Calculated properties

r²SCAN gives a gold interstitial defect ($\mathrm{Au_{i}}$) in monoclinic zirconium oxide a Bader charge of the Au atom (defect charge +3) of 1.04 e, a Bader charge of the Au atom (defect charge +1) of 0.33 e and a Bader charge of the Au atom (defect charge -1) of -0.47 e. r²SCAN predicts that gold at the zinc position ($\mathrm{Au_{Zn}}$) in IGZO [R3m, No. 160] has a Bader charge of the Au atom (defect charge +2) of 1.26 e, a Bader charge of the Au atom (defect charge +1) of 1.13 e, a Bader charge of the Au atom (defect charge 0) of 0.81 e and a Bader charge of the Au atom (defect charge -1) of 0.42 e. r²SCAN gives a gold interstitial defect ($\mathrm{Au_{i}}$) in CuAu-ordered Ga$_{0.5}$Al$_{0.5}$As [P$\bar{4}$m2, No. 115] (alloy with ordered site occupancies) a Bader charge of the Au atom (defect charge +1) of -0.48 e and a Bader charge of the Au atom (defect charge -1) of -0.37 e.